Relaxed structures from a DFT study of the etch step (*N)2(*NH)Si(OH) + H2O(g) + H2O(g) → (*N)(*NH)Si(OH)2 + *NH + H2O(g) (H2O breaking the Si-N back bond (to *N), with a second H2O as the proton's relay) on β-Si3N4(0001) with 6.0 OH and 6.0 NH per nm²

They can include metastable forms, forms that only their symmetry keeps from distorting, and reference structures, such as a clean host or a free molecule. Many lattices were held, and may come from another functional. Learned potentials proposed many of the starting structures, and made any amorphous part.

A slab (40 H, 60 N, 11 O and 45 Si atoms), relaxed in r2SCAN+rVV10 with the first 60 atoms held:
156
Lattice="13.1581 0 0 -6.5791 11.3953 0 0 0 25" pbc="T T F"
H 10.907 0.976 6
H 6.859 1.361 6
H 1.971 1.461 6
H 4.328 4.775 6
H 0.28 5.159 6
H 8.55 5.26 6
H -2.251 8.573 6
H 6.859 8.958 6
H 1.971 9.058 6
H 4.546 1.866 6.36
H -0.657 2.727 6.36
H 9.269 3.005 6.359
H -2.033 5.664 6.36
H 5.922 6.525 6.36
H 2.689 6.803 6.359
H 4.546 9.463 6.36
H -0.657 10.323 6.36
H -3.89 10.602 6.359
N 8.772 0 7.197
Si 10.487 0.212 7.197
Si 7.731 1.379 7.197
Si 1.52 2.207 7.197
N -0.203 2.392 7.197
N 4.609 2.426 7.197
N 8.752 2.779 7.197
N 2.193 3.798 7.197
Si 3.908 4.011 7.197
Si 1.152 5.177 7.197
Si 8.099 6.006 7.197
N -1.97 6.225 7.197
N 6.376 6.191 7.197
N 2.173 6.577 7.197
N -4.386 7.597 7.197
Si -2.672 7.809 7.197
Si 7.731 8.975 7.197
Si 1.52 9.804 7.197
N -0.203 9.989 7.197
N 4.609 10.023 7.197
N -4.406 10.375 7.197
N 4.386 0 8.649
N 10.985 1.02 8.649
N 1.97 1.372 8.649
N 6.783 1.406 8.649
Si 5.059 1.591 8.649
Si -1.152 2.42 8.649
Si 9.251 3.586 8.649
N -2.193 3.799 8.649
N 4.406 4.818 8.649
N 0.203 5.205 8.649
N 8.549 5.171 8.649
Si -1.52 5.389 8.649
Si 5.427 6.218 8.649
Si 2.672 7.384 8.649
N 4.386 7.597 8.649
N -2.173 8.617 8.649
N 1.97 8.969 8.649
N 6.782 9.003 8.649
Si 5.059 9.188 8.649
Si -1.152 10.017 8.649
Si -3.908 11.183 8.649
Si 10.487 0.199 10.098
Si 7.74 1.39 10.096
Si 1.51 2.214 10.093
N -0.217 2.391 10.1
N 4.615 2.412 10.097
N 8.766 2.79 10.098
N 2.194 3.805 10.119
Si 3.915 3.999 10.097
Si 1.16 5.193 10.096
Si 8.086 6.007 10.099
N -1.967 6.202 10.101
N 6.36 6.196 10.099
N 2.188 6.59 10.099
N -4.384 7.596 10.121
Si -2.664 7.794 10.1
Si 7.74 8.986 10.098
Si 1.501 9.806 10.096
N -0.224 9.993 10.101
N 4.614 10.007 10.101
N -4.397 10.39 10.099
N 2.189 11.394 10.112
N 10.978 0.996 11.55
N 1.985 1.397 11.536
N 6.797 1.432 11.544
N 4.42 4.798 11.547
N 0.217 5.231 11.549
N 8.523 5.169 11.549
N 1.94 8.97 11.545
N 6.798 9.007 11.546
Si 5.077 1.586 11.557
Si -1.158 2.388 11.568
Si 9.249 3.598 11.562
Si -1.506 5.377 11.564
Si 5.417 6.211 11.561
Si 2.666 7.405 11.56
N -2.159 8.585 11.552
Si 5.082 9.19 11.567
Si -1.17 10 11.565
Si -3.916 11.203 11.563
N 4.387 0 11.659
N -2.188 3.788 11.665
N 4.386 7.603 11.666
N -0.134 2.374 12.939
N -4.426 10.328 12.936
Si 10.468 0.229 13.024
Si 7.731 1.355 13.007
Si 1.554 2.215 12.998
N 4.569 2.446 12.965
N 8.761 2.729 12.969
Si 3.9 4.025 13.011
Si 1.153 5.156 13.004
Si 8.114 6.01 13.016
N -2.013 6.234 12.975
N 6.409 6.218 12.972
N 2.181 6.531 12.964
Si -2.69 7.821 13.024
Si 7.736 8.954 13.012
Si 1.531 9.814 13.007
N -0.172 10.012 12.971
N 4.581 10.05 12.983
N 2.202 3.808 13.146
N 8.772 7.588 13.147
N 2.185 11.39 13.111
H 4.122 1.819 13.633
H 9.531 2.638 13.634
H -2.505 5.613 13.62
H 2.955 6.435 13.623
H 6.115 6.946 13.625
H 4.097 9.424 13.63
H -0.476 10.729 13.632
H -3.801 10.444 13.728
H -0.577 2.786 13.753
H 6.029 1.966 14.234
H 8.45 4.219 14.223
H 5.271 5.212 14.234
H -0.587 5.763 14.192
H 1.879 8.033 14.23
H -1.305 8.991 14.243
H 6.031 9.566 14.215
O 10.853 1.116 14.327
O 6.751 1.319 14.314
O 2.132 1.429 14.318
O 4.357 4.886 14.323
O 0.177 5.166 14.327
O 8.633 5.17 14.317
O -2.216 8.664 14.336
O 6.752 8.918 14.319
O 2.065 8.985 14.311
H 1.512 0.797 14.724
H 11.683 0.939 14.827
O -0.086 0.743 15.797
H 0.459 3.976 15.754
H 1.659 3.043 15.876
H 0.134 1.671 16.087
O 0.785 3.206 16.257
H 12.947 0.22 16.595

A slab (40 H, 60 N, 11 O and 45 Si atoms), relaxed in r2SCAN+rVV10 with the first 60 atoms held:
156
Lattice="13.1581 0 0 -6.5791 11.3953 0 0 0 25" pbc="T T F"
H 10.907 0.976 6
H 6.859 1.361 6
H 1.971 1.461 6
H 4.328 4.775 6
H 0.28 5.159 6
H 8.55 5.26 6
H -2.251 8.573 6
H 6.859 8.958 6
H 1.971 9.058 6
H 4.546 1.866 6.36
H -0.657 2.727 6.36
H 9.269 3.005 6.359
H -2.033 5.664 6.36
H 5.922 6.525 6.36
H 2.689 6.803 6.359
H 4.546 9.463 6.36
H -0.657 10.323 6.36
H -3.89 10.602 6.359
N 8.772 0 7.197
Si 10.487 0.212 7.197
Si 7.731 1.379 7.197
Si 1.52 2.207 7.197
N -0.203 2.392 7.197
N 4.609 2.426 7.197
N 8.752 2.779 7.197
N 2.193 3.798 7.197
Si 3.908 4.011 7.197
Si 1.152 5.177 7.197
Si 8.099 6.006 7.197
N -1.97 6.225 7.197
N 6.376 6.191 7.197
N 2.173 6.577 7.197
N -4.386 7.597 7.197
Si -2.672 7.809 7.197
Si 7.731 8.975 7.197
Si 1.52 9.804 7.197
N -0.203 9.989 7.197
N 4.609 10.023 7.197
N -4.406 10.375 7.197
N 4.386 0 8.649
N 10.985 1.02 8.649
N 1.97 1.372 8.649
N 6.783 1.406 8.649
Si 5.059 1.591 8.649
Si -1.152 2.42 8.649
Si 9.251 3.586 8.649
N -2.193 3.799 8.649
N 4.406 4.818 8.649
N 0.203 5.205 8.649
N 8.549 5.171 8.649
Si -1.52 5.389 8.649
Si 5.427 6.218 8.649
Si 2.672 7.384 8.649
N 4.386 7.597 8.649
N -2.173 8.617 8.649
N 1.97 8.969 8.649
N 6.782 9.003 8.649
Si 5.059 9.188 8.649
Si -1.152 10.017 8.649
Si -3.908 11.183 8.649
Si 10.486 0.192 10.09
Si 7.743 1.381 10.089
N -0.213 2.39 10.079
N 4.622 2.416 10.091
N 8.765 2.782 10.09
Si 3.913 3.994 10.09
Si 1.165 5.182 10.093
Si 8.089 6.011 10.096
N -1.963 6.204 10.099
N 6.361 6.195 10.094
N 2.183 6.588 10.097
N -4.381 7.6 10.119
Si -2.66 7.797 10.102
Si 7.745 8.998 10.096
Si 1.494 9.803 10.096
N -0.227 9.991 10.102
N 4.613 10.003 10.098
N -4.409 10.413 10.11
N 2.191 11.385 10.109
Si 1.512 2.185 10.167
N 2.196 3.796 10.175
N 10.98 0.99 11.537
N 6.808 1.412 11.536
Si 5.088 1.577 11.541
Si -1.162 2.387 11.517
N 4.409 4.819 11.531
N 0.219 5.213 11.544
N 8.515 5.157 11.541
Si 5.419 6.228 11.549
N 1.936 8.971 11.549
N 6.788 8.97 11.532
Si 9.243 3.59 11.55
N 10.961 3.783 11.638
Si -1.515 5.369 11.556
Si 2.659 7.407 11.554
N -2.152 8.578 11.555
Si 5.082 9.184 11.557
Si -1.182 10.007 11.567
Si -3.945 11.238 11.598
N 4.377 0.006 11.651
N 1.931 1.422 11.666
N 4.376 7.602 11.664
N -0.166 2.434 12.88
N 4.639 2.466 12.937
N -4.426 10.257 12.905
Si 10.48 0.22 13.009
Si 7.732 1.347 13.005
N 8.762 2.721 12.959
Si 3.992 4.025 12.988
Si 1.112 5.182 13.006
Si 8.114 5.985 13.013
N -2.015 6.222 12.967
N 6.407 6.215 12.965
N 2.171 6.518 12.951
Si -2.693 7.814 13.022
Si 7.73 8.913 12.996
Si 1.531 9.816 13.013
N -0.171 10.018 12.97
N 4.582 10.043 12.967
N 8.772 7.554 13.145
N 2.202 11.391 13.135
Si 1.457 2.108 13.37
N 2.24 3.821 13.382
H 4.079 1.839 13.54
H 9.536 2.632 13.619
H -0.68 2.924 13.603
H -2.51 5.603 13.612
H 2.926 6.456 13.634
H 6.135 6.967 13.604
H 4.115 9.423 13.63
H -0.48 10.729 13.636
H -3.903 10.474 13.744
O 2.66 1.143 14.093
H 5.356 5.258 14.131
H 5.994 1.93 14.169
H 8.434 4.182 14.204
H -0.618 5.73 14.201
H -1.306 8.978 14.242
H 6.038 9.522 14.239
O 10.917 1.074 14.336
O 6.744 1.32 14.304
O 4.464 4.881 14.298
O 0.151 5.137 14.32
O 8.611 5.134 14.313
H 1.825 8.054 14.298
O -2.209 8.634 14.342
O 6.745 8.859 14.303
O 2.064 8.992 14.321
H 2.301 3.976 14.437
H 11.867 1.187 14.478
H 2.47 1.088 15.037
O 0.894 2.25 15.083
H 0.274 2.967 15.254
O 2.487 4.194 16.15
H 2.117 3.307 16.289
H 3.439 4.142 16.287

A slab (40 H, 60 N, 11 O and 45 Si atoms), relaxed in r2SCAN+rVV10 with the first 60 atoms held:
156
Lattice="13.1581 0 0 -6.5791 11.3953 0 0 0 25" pbc="T T F"
H 10.907 0.976 6
H 6.859 1.361 6
H 1.971 1.461 6
H 4.328 4.775 6
H 0.28 5.159 6
H 8.55 5.26 6
H -2.251 8.573 6
H 6.859 8.958 6
H 1.971 9.058 6
H 4.546 1.866 6.36
H -0.657 2.727 6.36
H 9.269 3.005 6.359
H -2.033 5.664 6.36
H 5.922 6.525 6.36
H 2.689 6.803 6.359
H 4.546 9.463 6.36
H -0.657 10.323 6.36
H -3.89 10.602 6.359
N 8.772 0 7.197
Si 10.487 0.212 7.197
Si 7.731 1.379 7.197
Si 1.52 2.207 7.197
N -0.203 2.392 7.197
N 4.609 2.426 7.197
N 8.752 2.779 7.197
N 2.193 3.798 7.197
Si 3.908 4.011 7.197
Si 1.152 5.177 7.197
Si 8.099 6.006 7.197
N -1.97 6.225 7.197
N 6.376 6.191 7.197
N 2.173 6.577 7.197
N -4.386 7.597 7.197
Si -2.672 7.809 7.197
Si 7.731 8.975 7.197
Si 1.52 9.804 7.197
N -0.203 9.989 7.197
N 4.609 10.023 7.197
N -4.406 10.375 7.197
N 4.386 0 8.649
N 10.985 1.02 8.649
N 1.97 1.372 8.649
N 6.783 1.406 8.649
Si 5.059 1.591 8.649
Si -1.152 2.42 8.649
Si 9.251 3.586 8.649
N -2.193 3.799 8.649
N 4.406 4.818 8.649
N 0.203 5.205 8.649
N 8.549 5.171 8.649
Si -1.52 5.389 8.649
Si 5.427 6.218 8.649
Si 2.672 7.384 8.649
N 4.386 7.597 8.649
N -2.173 8.617 8.649
N 1.97 8.969 8.649
N 6.782 9.003 8.649
Si 5.059 9.188 8.649
Si -1.152 10.017 8.649
Si -3.908 11.183 8.649
Si 10.486 0.192 10.09
Si 7.744 1.381 10.089
N -0.213 2.39 10.079
N 4.622 2.416 10.091
N 8.765 2.781 10.09
Si 3.913 3.993 10.09
Si 1.165 5.182 10.092
Si 8.089 6.011 10.096
N -1.962 6.205 10.099
N 6.361 6.195 10.095
N 2.183 6.587 10.097
N -4.381 7.6 10.119
Si -2.661 7.797 10.102
Si 7.745 8.997 10.096
Si 1.494 9.803 10.096
N -0.228 9.991 10.103
N 4.613 10.003 10.098
N -4.41 10.413 10.111
N 2.191 11.385 10.109
Si 1.512 2.185 10.167
N 2.196 3.796 10.175
N 10.98 0.99 11.537
N 6.809 1.413 11.536
Si 5.089 1.576 11.54
Si -1.162 2.388 11.518
Si 9.245 3.59 11.549
N 4.408 4.819 11.531
N 0.219 5.214 11.544
N 8.515 5.157 11.54
Si 5.419 6.228 11.549
N 1.936 8.971 11.548
N 6.788 8.968 11.532
N 10.962 3.784 11.638
Si -1.515 5.37 11.557
Si 2.659 7.408 11.554
N -2.153 8.578 11.555
Si 5.082 9.184 11.557
Si -1.182 10.006 11.567
Si -3.945 11.238 11.599
N 4.377 0.006 11.652
N 1.932 1.421 11.665
N 4.376 7.602 11.665
N -0.165 2.432 12.88
N 4.64 2.467 12.937
N -4.43 10.258 12.907
Si 10.481 0.22 13.009
Si 7.734 1.347 13.005
N 8.765 2.72 12.959
Si 3.992 4.024 12.987
Si 1.112 5.182 13.005
Si 8.113 5.984 13.012
N -2.016 6.224 12.967
N 6.405 6.211 12.966
N 2.172 6.518 12.951
Si -2.695 7.815 13.022
Si 7.729 8.912 12.995
Si 1.53 9.816 13.013
N -0.172 10.017 12.97
N 4.583 10.043 12.967
N 8.77 7.553 13.144
N 2.202 11.39 13.136
Si 1.458 2.109 13.37
N 2.24 3.822 13.38
H 4.079 1.839 13.538
H 9.539 2.631 13.619
H -0.681 2.912 13.608
H -2.51 5.603 13.612
H 2.929 6.454 13.631
H 6.135 6.964 13.605
H 4.118 9.423 13.631
H -0.481 10.727 13.637
H -3.91 10.478 13.747
O 2.661 1.144 14.093
H 5.359 5.254 14.132
H 5.994 1.933 14.166
H 8.436 4.18 14.202
H -0.615 5.732 14.204
H -1.309 8.979 14.245
H 6.04 9.52 14.246
O 10.918 1.072 14.337
O 6.745 1.324 14.304
O 4.467 4.876 14.3
O 0.152 5.137 14.32
O 8.611 5.132 14.312
H 1.826 8.051 14.293
O -2.213 8.636 14.342
O 6.744 8.854 14.304
O 2.063 8.99 14.32
H 2.295 3.978 14.434
H 11.868 1.181 14.483
H 2.47 1.099 15.038
O 0.899 2.253 15.081
H 0.293 2.982 15.255
O 2.487 4.242 16.146
H 3.446 4.24 16.246
H 2.166 3.348 16.337

A slab (40 H, 60 N, 11 O and 45 Si atoms), relaxed in r2SCAN+rVV10 with the first 60 atoms held:
156
Lattice="13.1581 0 0 -6.5791 11.3953 0 0 0 25" pbc="T T F"
H 10.907 0.976 6
H 6.859 1.361 6
H 1.971 1.461 6
H 4.328 4.775 6
H 0.28 5.159 6
H 8.55 5.26 6
H -2.251 8.573 6
H 6.859 8.958 6
H 1.971 9.058 6
H 4.546 1.866 6.36
H -0.657 2.727 6.36
H 9.269 3.005 6.359
H -2.033 5.664 6.36
H 5.922 6.525 6.36
H 2.689 6.803 6.359
H 4.546 9.463 6.36
H -0.657 10.323 6.36
H -3.89 10.602 6.359
N 8.772 0 7.197
Si 10.487 0.212 7.197
Si 7.731 1.379 7.197
Si 1.52 2.207 7.197
N -0.203 2.392 7.197
N 4.609 2.426 7.197
N 8.752 2.779 7.197
N 2.193 3.798 7.197
Si 3.908 4.011 7.197
Si 1.152 5.177 7.197
Si 8.099 6.006 7.197
N -1.97 6.225 7.197
N 6.376 6.191 7.197
N 2.173 6.577 7.197
N -4.386 7.597 7.197
Si -2.672 7.809 7.197
Si 7.731 8.975 7.197
Si 1.52 9.804 7.197
N -0.203 9.989 7.197
N 4.609 10.023 7.197
N -4.406 10.375 7.197
N 4.386 0 8.649
N 10.985 1.02 8.649
N 1.97 1.372 8.649
N 6.783 1.406 8.649
Si 5.059 1.591 8.649
Si -1.152 2.42 8.649
Si 9.251 3.586 8.649
N -2.193 3.799 8.649
N 4.406 4.818 8.649
N 0.203 5.205 8.649
N 8.549 5.171 8.649
Si -1.52 5.389 8.649
Si 5.427 6.218 8.649
Si 2.672 7.384 8.649
N 4.386 7.597 8.649
N -2.173 8.617 8.649
N 1.97 8.969 8.649
N 6.782 9.003 8.649
Si 5.059 9.188 8.649
Si -1.152 10.017 8.649
Si -3.908 11.183 8.649
N 8.775 0.014 10.11
Si 10.496 0.21 10.103
Si 7.737 1.398 10.095
N -0.229 2.408 10.097
N 4.597 2.407 10.093
N 8.764 2.794 10.097
Si 3.908 4 10.111
Si 1.16 5.182 10.114
Si 8.087 6.005 10.094
N -1.964 6.207 10.099
N 6.367 6.208 10.087
N 2.194 6.583 10.096
N -4.381 7.588 10.129
Si -2.66 7.794 10.097
Si 7.742 8.971 10.086
Si 1.508 9.824 10.085
N -0.215 9.999 10.091
N 4.619 10.018 10.096
N -4.353 10.333 10.069
Si 1.487 2.178 10.154
N 2.188 3.775 10.183
N 6.79 1.45 11.54
N 4.438 4.816 11.547
N 8.517 5.172 11.543
Si 5.424 6.229 11.544
Si 2.668 7.438 11.538
N -2.139 8.58 11.55
N 1.942 9 11.53
N 6.806 9.037 11.542
Si -3.873 11.12 11.53
N 11.002 1.005 11.56
N 1.819 1.206 11.588
Si 5.069 1.595 11.554
Si -1.177 2.442 11.553
Si 9.238 3.608 11.556
N 10.951 3.818 11.646
N 0.229 5.275 11.57
Si -1.493 5.393 11.563
N 4.391 7.614 11.636
Si 5.079 9.199 11.558
Si -1.152 9.999 11.553
N -2.178 11.393 11.632
N 4.533 2.444 12.943
N -0.112 2.57 12.877
N 6.44 6.266 12.928
N -4.323 10.252 12.932
Si 10.457 0.226 13.023
Si 7.716 1.375 13.007
N 8.755 2.743 12.967
Si 3.993 4.073 13.05
Si 1.162 5.251 13.045
Si 8.125 6.01 13.008
N -2.008 6.227 12.983
N 2.165 6.645 12.964
Si -2.664 7.816 13.023
Si 7.757 8.92 12.99
Si 1.528 9.834 13
N -0.175 10.025 12.966
N 4.516 10.016 12.972
N 8.753 0.017 13.109
Si 1.054 1.358 13.137
N -4.358 7.576 13.156
N 2.324 4.074 13.35
H 3.947 1.857 13.54
H 9.534 2.633 13.619
H -2.527 5.605 13.606
H 2.954 6.51 13.597
H 6.096 6.91 13.639
H 3.964 9.392 13.564
H -0.475 10.753 13.617
H -0.584 2.879 13.722
H -3.604 10.246 13.653
O 0.09 0.246 13.88
H 2.09 3.334 13.995
H 5.918 9.422 14.072
H 5.941 1.923 14.161
H 8.447 4.204 14.195
H 5.565 5.068 14.247
H -0.638 5.796 14.173
H 1.886 8.062 14.204
H -1.276 9 14.227
O 10.824 1.119 14.342
O 6.716 1.34 14.295
O 2.206 1.555 14.317
O 4.631 4.835 14.349
O 8.61 5.159 14.313
O -2.184 8.664 14.331
O 6.75 8.943 14.285
O 2.051 9.018 14.314
H -6.036 10.927 14.344
O 0.17 5.271 14.357
H 11.769 1.022 14.558
H 1.787 1.712 15.181
H 0.266 3.864 15.536
O 0.31 2.946 15.875
H -0.109 2.965 16.74

A slab (40 H, 60 N, 11 O and 45 Si atoms), relaxed in r2SCAN+rVV10 with the first 60 atoms held:
156
Lattice="13.1581 0 0 -6.5791 11.3953 0 0 0 25" pbc="T T F"
H 10.907 0.976 6
H 6.859 1.361 6
H 1.971 1.461 6
H 4.328 4.775 6
H 0.28 5.159 6
H 8.55 5.26 6
H -2.251 8.573 6
H 6.859 8.958 6
H 1.971 9.058 6
H 4.546 1.866 6.36
H -0.657 2.727 6.36
H 9.269 3.005 6.359
H -2.033 5.664 6.36
H 5.922 6.525 6.36
H 2.689 6.803 6.359
H 4.546 9.463 6.36
H -0.657 10.323 6.36
H -3.89 10.602 6.359
N 8.772 0 7.197
Si 10.487 0.212 7.197
Si 7.731 1.379 7.197
Si 1.52 2.207 7.197
N -0.203 2.392 7.197
N 4.609 2.426 7.197
N 8.752 2.779 7.197
N 2.193 3.798 7.197
Si 3.908 4.011 7.197
Si 1.152 5.177 7.197
Si 8.099 6.006 7.197
N -1.97 6.225 7.197
N 6.376 6.191 7.197
N 2.173 6.577 7.197
N -4.386 7.597 7.197
Si -2.672 7.809 7.197
Si 7.731 8.975 7.197
Si 1.52 9.804 7.197
N -0.203 9.989 7.197
N 4.609 10.023 7.197
N -4.406 10.375 7.197
N 4.386 0 8.649
N 10.985 1.02 8.649
N 1.97 1.372 8.649
N 6.783 1.406 8.649
Si 5.059 1.591 8.649
Si -1.152 2.42 8.649
Si 9.251 3.586 8.649
N -2.193 3.799 8.649
N 4.406 4.818 8.649
N 0.203 5.205 8.649
N 8.549 5.171 8.649
Si -1.52 5.389 8.649
Si 5.427 6.218 8.649
Si 2.672 7.384 8.649
N 4.386 7.597 8.649
N -2.173 8.617 8.649
N 1.97 8.969 8.649
N 6.782 9.003 8.649
Si 5.059 9.188 8.649
Si -1.152 10.017 8.649
Si -3.908 11.183 8.649
N 8.777 0.014 10.11
Si 10.499 0.21 10.103
Si 7.741 1.398 10.094
N -0.23 2.407 10.098
N 4.601 2.41 10.09
N 8.767 2.794 10.097
Si 3.905 3.998 10.105
Si 1.16 5.182 10.109
Si 8.085 6.002 10.097
N -1.968 6.206 10.097
N 6.362 6.201 10.093
N 2.194 6.583 10.095
N 8.775 7.586 10.127
Si -2.663 7.794 10.096
Si 7.742 8.971 10.087
Si 1.508 9.825 10.084
N -0.216 9.998 10.092
N 4.619 10.016 10.096
N -4.356 10.336 10.069
Si 1.484 2.174 10.158
N 2.187 3.774 10.187
N 6.795 1.449 11.538
Si 5.075 1.591 11.546
N 4.419 4.82 11.549
N 8.51 5.166 11.548
Si 2.665 7.442 11.536
N -2.145 8.579 11.549
N 1.942 9.003 11.53
N 6.804 9.029 11.542
Si -3.879 11.123 11.533
N 11.006 1.005 11.559
N 1.817 1.21 11.593
Si -1.169 2.439 11.563
Si 9.243 3.605 11.558
N 0.225 5.275 11.558
Si -1.498 5.395 11.562
Si 5.418 6.228 11.55
N 4.388 7.614 11.643
Si 5.08 9.2 11.559
Si -1.156 9.997 11.553
N -2.18 11.394 11.628
N -2.203 3.816 11.65
N 4.548 2.442 12.934
N -0.102 2.579 12.889
N -4.32 10.24 12.926
Si 10.458 0.228 13.02
Si 7.719 1.375 13.008
N 8.764 2.739 12.969
Si 3.964 4.048 13.023
Si 1.145 5.254 13.031
Si 8.114 5.999 13.016
N -2.013 6.233 12.974
N 6.417 6.236 12.953
N 2.151 6.649 12.96
Si -2.679 7.815 13.021
Si 7.752 8.922 12.994
Si 1.526 9.835 13.001
N -0.177 10.024 12.965
N 4.525 10.024 12.97
N 8.754 0.018 13.112
Si 1.111 1.416 13.171
N 8.784 7.567 13.156
N 2.29 4.034 13.327
H 3.91 1.856 13.488
H 9.544 2.628 13.62
H -2.5 5.608 13.619
H 2.943 6.507 13.586
H 6.101 6.925 13.636
H 3.988 9.401 13.576
H -0.479 10.75 13.618
H -0.529 3.027 13.692
H -3.617 10.257 13.661
O 0.149 0.299 13.938
H 5.922 1.904 14.129
H 5.939 9.469 14.087
H 2.106 3.62 14.234
H 8.45 4.193 14.198
H -0.593 5.806 14.24
H 1.876 8.062 14.195
H -1.291 8.997 14.224
O 10.852 1.109 14.336
O 6.711 1.346 14.29
O 2.343 1.471 14.267
H 5.487 5.073 14.28
O 8.602 5.149 14.321
O -2.199 8.661 14.33
O 6.742 8.938 14.285
O 2.048 9.016 14.314
O 4.561 4.794 14.375
O 0.187 5.234 14.355
H -5.948 11.013 14.42
H 11.806 0.99 14.514
H 2.312 1.922 15.13
H 3.583 3.885 15.873
O 2.894 3.306 16.247
H 2.353 3.877 16.801

A slab (40 H, 60 N, 11 O and 45 Si atoms), relaxed in r2SCAN+rVV10 with the first 60 atoms held:
156
Lattice="13.1581 0 0 -6.5791 11.3953 0 0 0 25" pbc="T T F"
H 10.907 0.976 6
H 6.859 1.361 6
H 1.971 1.461 6
H 4.328 4.775 6
H 0.28 5.159 6
H 8.55 5.26 6
H -2.251 8.573 6
H 6.859 8.958 6
H 1.971 9.058 6
H 4.546 1.866 6.36
H -0.657 2.727 6.36
H 9.269 3.005 6.359
H -2.033 5.664 6.36
H 5.922 6.525 6.36
H 2.689 6.803 6.359
H 4.546 9.463 6.36
H -0.657 10.323 6.36
H -3.89 10.602 6.359
N 8.772 0 7.197
Si 10.487 0.212 7.197
Si 7.731 1.379 7.197
Si 1.52 2.207 7.197
N -0.203 2.392 7.197
N 4.609 2.426 7.197
N 8.752 2.779 7.197
N 2.193 3.798 7.197
Si 3.908 4.011 7.197
Si 1.152 5.177 7.197
Si 8.099 6.006 7.197
N -1.97 6.225 7.197
N 6.376 6.191 7.197
N 2.173 6.577 7.197
N -4.386 7.597 7.197
Si -2.672 7.809 7.197
Si 7.731 8.975 7.197
Si 1.52 9.804 7.197
N -0.203 9.989 7.197
N 4.609 10.023 7.197
N -4.406 10.375 7.197
N 4.386 0 8.649
N 10.985 1.02 8.649
N 1.97 1.372 8.649
N 6.783 1.406 8.649
Si 5.059 1.591 8.649
Si -1.152 2.42 8.649
Si 9.251 3.586 8.649
N -2.193 3.799 8.649
N 4.406 4.818 8.649
N 0.203 5.205 8.649
N 8.549 5.171 8.649
Si -1.52 5.389 8.649
Si 5.427 6.218 8.649
Si 2.672 7.384 8.649
N 4.386 7.597 8.649
N -2.173 8.617 8.649
N 1.97 8.969 8.649
N 6.782 9.003 8.649
Si 5.059 9.188 8.649
Si -1.152 10.017 8.649
Si -3.908 11.183 8.649
Si 10.486 0.2 10.099
Si 7.74 1.391 10.096
Si 1.512 2.213 10.095
N -0.216 2.389 10.1
N 4.617 2.413 10.097
N 8.766 2.79 10.098
N 2.193 3.805 10.116
Si 3.915 3.999 10.095
Si 1.159 5.192 10.097
Si 8.086 6.007 10.099
N -1.967 6.204 10.101
N 6.36 6.197 10.098
N 2.186 6.59 10.098
N -4.384 7.596 10.122
Si -2.663 7.795 10.101
Si 7.74 8.985 10.097
Si 1.5 9.806 10.095
N -0.224 9.992 10.101
N 4.612 10.007 10.099
N -4.396 10.389 10.1
N 2.189 11.394 10.111
N 1.993 1.396 11.541
N 6.801 1.433 11.546
N 4.423 4.797 11.543
N 0.216 5.234 11.55
N 1.94 8.972 11.545
N 6.795 9.006 11.544
N 10.979 0.995 11.551
Si 5.08 1.588 11.558
Si -1.16 2.391 11.564
Si 9.249 3.6 11.562
N 8.522 5.171 11.55
Si -1.507 5.38 11.566
Si 5.417 6.209 11.559
Si 2.662 7.405 11.56
N -2.161 8.587 11.554
Si 5.078 9.184 11.559
Si -1.169 10.001 11.567
Si -3.912 11.2 11.563
N 4.389 0.002 11.658
N 10.969 3.79 11.66
N 4.383 7.599 11.661
N -0.132 2.383 12.926
N -4.434 10.337 12.936
Si 10.475 0.225 13.027
Si 7.735 1.355 13.009
Si 1.554 2.223 12.989
N 4.577 2.451 12.966
N 8.765 2.728 12.97
Si 3.901 4.029 13.008
Si 1.152 5.157 13.004
Si 8.115 6.014 13.017
N -2.014 6.237 12.974
N 6.411 6.218 12.968
N 2.176 6.536 12.967
Si -2.69 7.825 13.029
Si 7.735 8.961 13.011
Si 1.53 9.816 13.008
N -0.171 10.016 12.972
N 4.571 10.033 12.982
N 2.203 3.814 13.127
N 2.191 11.39 13.116
N 8.769 7.595 13.154
H 4.114 1.826 13.627
H 9.533 2.647 13.639
H -2.493 5.616 13.629
H 2.952 6.434 13.623
H 6.11 6.939 13.627
H 4.045 9.411 13.602
H -0.477 10.729 13.636
H -0.594 2.719 13.763
H -3.878 10.527 13.764
H 5.945 9.52 14.074
H 6.03 1.963 14.234
H 8.444 4.225 14.231
H 5.268 5.208 14.246
H 1.881 8.033 14.225
O 10.907 1.091 14.33
O 6.754 1.319 14.315
O 2.083 1.416 14.328
O 4.35 4.894 14.319
O 0.204 5.138 14.346
O 8.633 5.175 14.319
H -0.555 5.744 14.263
O -2.214 8.66 14.343
H -1.303 8.985 14.256
O 2.068 8.985 14.309
O 6.719 8.954 14.3
H 11.718 0.791 14.816
H 0.727 0.458 15.069
H 1.948 2.031 15.101
O -0.054 0.254 15.625
H 0.776 3.888 15.733
H 6.583 10.697 15.777
O 1.155 3.106 16.169
H 0.424 2.646 16.598
